Computed values

Compound  Symmetry  Case  Functional  Remark  Result
Ru substituting for Al at the Σ5 (310)[001] symmetric tilt grain boundary in θ-CuAl2  -  2.2 solute atoms per nm²  r2SCAN + Landauer transport  this method missed its lab check on pure metals' clean boundaries; may include another fault beside the boundary; may not be converged  excess specific resistance relative to the clean boundary 0.35 fΩ m²; ASR (area-specific resistance) 0.852 fΩ m²; 1 − T̄ (T̄ = mean electron transmission probability) 44.1 %; Landauer conductance divided by cross-sectional area 0.5169 ×10¹⁵ S/m²
monoclinic HfO2  No. 14  (Zr_Hf–N_O) defect complex, charge +2, spin 1/2, on the O site with 3 Hf at a mean 2.08 Å, about C1 symmetry, nucleus: Hf with 7 O at 2.06 to 2.28 Å, 3.09 Å from the atom with the most spin  HSE06  the isotropic part lacks core polarization  principal component of A(¹⁷⁷Hf) with the smallest absolute value 15.4 MHz; ¹⁷⁷Hf principal hyperfine coupling constant (middle by magnitude) 15.5 MHz; largest-magnitude principal value of the ¹⁷⁷Hf hyperfine tensor 20.2 MHz
hydroxylated α-cristobalite SiO2(101) (single silanols, 4.9 OH/nm²)  -  band of the O-H stretch of weakly hydrogen-bonded OH bonded to Si (the higher in wavenumber of 2 such; 2 modes per cell) at the reacting site before the step O-H* + SiMe3(OMe) → O-SiMe2(OMe)* + CH4, 1.6 nm² surface cell  r2SCAN+rVV10  not checked against measurements  surface-normal component of the infrared intensity per cell 7.8 km/mol
Ta  No. 229  Ti randomly substituted for Ta, 12.0 defects per 100 lattice sites  PBEsol  -  mass density 15.7 g/cm^3; volumetric strain with respect to the ideal crystal with an equal number of sites (error bar of at least 0.5 percentage points) -0.8 %
wz-GaN with a cation-site In concentration of 8.33%  -  (0001) epitaxial film, -3% biaxial strain, alloy modeled by one Ga44In4N48 SQS, polarization reversal of 48 formula units along the lowest path found without constraints  HSE06 on r2SCAN+rVV10 geometries  -  computed band-gap energy (at the transition state) 3.03 eV
a-InGaZnO (In:Ga:Zn = 4:2:3)  -  O atom (bonded to 4 In; to 3 In without the defect; 3.90 Å from the defect) at an O vacancy with one H 2.2 Å away (charge -1; as H on metal; the missing O was bonded to 2 In and 2 Ga; the metals nearest to the vacant site are In at 1.5 Å, Zn at 1.7 Å, In at 2.3 Å, Ga at 2.8 Å and Ga at 3.7 Å)  HSE06 on r2SCAN geometries  such values missed their lab check; a learned potential made the glass; metals trap two of the electrons, and in HSE06 such forms are almost never as stable as charge +1; the sign means little, as η is near 1  ¹⁷O quadrupolar coupling constant C_Q 2.74 MHz
Hf at the Σ7 (321)[-111] STGB of bcc Mo  -  solute on the Mo site 0.8 Å away from the interface plane, boundary area of 0.93 nm² per solute atom  r2SCAN  this method missed its lab check  ΔE_seg (bulk Mo substitutional reference, negative = exothermic segregation) -0.09 eV
Ti3SiC2  No. 194  Ca_Ti, most stable of the symmetry-inequivalent sites  r2SCAN  not checked against measurements  heat of solution of calcium (references: bulk Ca and bulk Ti) 2.96 eV
isolated Co adatom on Ru(0001) under 1.5% biaxial compressive strain  -  -  r2SCAN+rVV10  -  distance to the closest Ru atom at the energetically most favorable site 2.43 Å; adatom z coordinate at its ground-state site, with the clean surface's topmost atom at z = 0 1.86 Å; Bader charge at the most stable site 0.24 e; absolute value of the Hirshfeld-projected spin moment on the adatom, most stable site 2.16 Bohr magnetons; hcp versus fcc hollow energy difference, hcp minus fcc -0.103 eV
Re  No. 194  free-standing (10-11) nanofilm (thickness 1.05 nm), 10 atomic layers thick, outermost Re layer on each side 0.35 Å from the subsurface layer before relaxation  r2SCAN  -  density of states at the Fermi level 0.826 states/(eV atom)
HF attack on cluster-modeled low-k organosilicate (Si(CH3)(OH)2-OSiH3) in water with Si-O bond rupture  -  6 additional explicit H₂O, etchant at 1 mol L⁻¹, alternative pathway (associative) rather than the lowest found  r2SCAN-D4/SMD//B3LYP-D4  this method missed its lab check  Gibbs free energy of activation ΔG‡ at 25 °C for the greatest climb from the reactants or any previously reached minimum 54.6 kJ/mol
the reaction Pt(cyclo[CCHCHCHCH])* → Pt* + cyclo[CCHCHCHCH]* on Pt(111)  -  -  r2SCAN+rVV10//rev-vdW-DF2  the same calculation in rev-vdW-DF2 missed its lab check; an adsorbate's ring lies on the surface, and has nearly left its metal; the saddle has no imaginary mode on a rigid slab  activation barrier relative to the adsorbed reactant 0.98 eV
adsorbate-free Rh(111)  -  surface Rh atom (bonded to 9 Rh, and to Si of the adsorbate; 0.1 Å above the adsorbate-free surface's top heavy atom; one of 3 alike) beside the adsorbed product of the step SiMe3* → SiMe2* + Me* (earlier: SiMe3(NMe2) dissociates at its bond to NMe2), θ = 1.01 nm⁻²  PBEsol ΔSCF on r2SCAN+rVV10 geometries  its lab check passed, but had no case like this; the product may have lower forms  Rh 3d5/2 BE (vs. E_F, one-point calibration to experiment) 306.91 eV; Rh 3d5/2 BE shift from the substrate signal -0.31 eV
non-crystalline Zr2Al2O7  -  reaction Al-O + H2 → Al-H + H-O of one molecule with one Al-O bond, at the bond with the most stable TS found  PBE0-D3(BJ) on r2SCAN+rVV10 geometries  barely checked against measurements; a learned potential made the glass; probably about 0.2 eV too low, to judge by coupled cluster on molecules; the search is unsure in glasses with a metal  transition-state energy above the molecule's lowest state beside the bond 0.33 eV
a-InGaZnO (In:Ga:Zn = 4:1:1)  -  O atom (bonded to 2 In and 1 Ga; 1.74 Å from the defect) at interstitial H (charge +1; as a hydroxyl; nearest metals Ga at 2.7 Å, Ga at 2.7 Å, In at 2.8 Å, In at 2.8 Å and In at 3.0 Å)  r2SCAN  such values missed their lab check; a learned potential made the glass  ¹⁷O quadrupolar coupling constant C_Q 3.81 MHz; η (EFG) 0.56
decomposition of TiCl4* into TiCl3* and Cl* over Si-terminated C54 TiSi2(111) with CH3 preadsorbed at 8.8 × 10¹⁴ cm⁻²  -  supercell area of 1.36 nm²  r2SCAN+rVV10//rev-vdW-DF2  the same calculation in rev-vdW-DF2 missed its lab check on clean surfaces' barriers; the surface itself rearranges; may include a further rebuilding of the surface; it binds differently on the clean surface  E_TS(covered) − E_TS(clean), both relative to the gas phase 1.39 eV